Computed values

Formula	Case	Theory	Remark	ΔE_rxn per molecule (vs uncoated surface + gas, negative if favourable) [eV]	Area-normalized reaction energy with respect to the uncoated substrate and the vapor (negative values favorable) [eV/nm²]	Work function of the bare surface [eV]
bare Cu(100)	ordered monolayer of the phosphonic acid C2H7O3P (R-PO(OH)2 → RPO3H* + ½ H2, R = ethyl), 4.51 molecules per nm², 2 per cell	rev-vdW-DF2	not checked against measurements	-1.76	-8.0	4.81